DFT results

formula & case & method & remark & common logarithm of the barrier-crossing frequency per free site, in s⁻¹, from the gas at 1 Torr and 200 °C & common logarithm of the barrier-crossing frequency per free site, in s⁻¹, from the gas at 1 Torr and 300 °C & common logarithm of the barrier-crossing frequency per free site, in s⁻¹, from the gas at 1 Torr and 400 °C & log10[k(100 °C)/s⁻¹], starting from the adsorbed state & log10[k(200 °C)/s⁻¹], starting from the adsorbed state & log10[k(300 °C)/s⁻¹], starting from the adsorbed state \\
\hline
a-InGaZnO4 surface, OH coverage 6.9 nm⁻² & reaction O-ZnEt* + H2O → O-Zn(OH)* + C2H6 (co-reactant's ligand exchange; following O-H* + ZnEt2 → O-ZnEt* + C2H6; the grafted Zn is bonded to two O of the surface), in-plane supercell area 1.16 nm² & transition-state theory on r2SCAN+rVV10 & this method missed its lab check on barriers; one patch of a glass that a learned potential made; the barrier may be largely the molecule's release from another site & -1.5 & -1.2 & -1.0 & -3.4 & -0.2 & 1.9 \\